DFT results

Task: estimate the WC result for the CdZn2S2Te (11-20) surface in P3m1, #156 (10.2 Å thick).
Answer: valence band maximum below the vacuum level 5.28 eV

Q: What does DFT-PBEsol give for the (10-10) surface of HgPo in P3121 (13.3 Å film)?
A: The valence band maximum below the vacuum level is 4.48 eV.

Q: What does WC give for the CdSnO2 (110) surface in P2_1/m, #11 (8.3 Å thick)?
A: The valence band maximum below the vacuum level is 4.84 eV.

Task: estimate the DFT-PBEsol result for the (010) surface of LaCuO3 in Ama2 (19.0 Å film).
Answer: valence band maximum below the vacuum level 4.74 eV

Task: estimate the PBEsol+D3(BJ) result for the Cs3Cl2Br (10-10) surface in P-3m1, #164 (8.6 Å thick).
Answer: valence band maximum below the vacuum level 5.11 eV

Q: What does DFT-r2SCAN give for the (100) face of BaCuSF (barium copper sulfur fluoride) in P4/nmm, #129 (12.1 Å thick)?
A: The valence band maximum below the vacuum level is 3.43 eV.

Q: What does DFT-PBEsol give for the Cu2CdSiS2Se2 (110) surface in Fmm2, #42 (13.9 Å thick)?
A: The valence band maximum below the vacuum level is 5.46 eV.

Q: What does HISS+SOC give for a thin film exposing the (001) face of Sr2NF (strontium nitride fluoride) (thickness ~13 Å, Cl replacing the outermost F atoms)?
A: The valence band maximum below the vacuum level is 3.90 eV.

Q: What does DFT-HSE06 give for the (110) surface of LaYS3 in P21/m (10.6 Å film)?
A: The valence band maximum below the vacuum level is 6.48 eV.

Q: What does DFT (LDA) give for the Ge3Si2C (100) surface in I-4m2, #119 (H-terminated 7.4 Å slab)?
A: The valence band maximum below the vacuum level is 4.16 eV.

Q: What does DFT-PBEsol give for the (001) face of ZrF4 (zirconium tetrafluoride) in P2_1/c, #14 (11.5 Å thick)?
A: The valence band maximum below the vacuum level is 9.96 eV.

Q: What does DFT-PBEsol give for the (010) surface of ZnBi2F8 in C2/m (3.7 Å film)?
A: The valence band maximum below the vacuum level is 7.54 eV.